When C8H12N2O4S2Zn (No. 4) is calculated with r²SCAN+rVV10, the calculated band gap Eg is 4.33 eV.